Calculated properties

crystal, case, functional, remark, gain of s electrons in the atom's sphere (relative to the same atom without the defect)
amorphous InGaZnO4 of low density (5.24 g/cm³), "Zn atom (with a share of the trapped electrons; neighbours O at 1.91 and 2.03 Å; nearest metal Ga at 2.51 Å; 1.72 Å from the defect) at an O vacancy (charge 0; the missing O was bonded to 2 In, 1 Ga and 1 Zn; nearest metals Ga at 1.6 Å, Zn at 1.7 Å, In at 2.5 Å, In at 3.2 Å and Ga at 3.8 Å)", r2SCAN, a learned potential made the glass, 0.08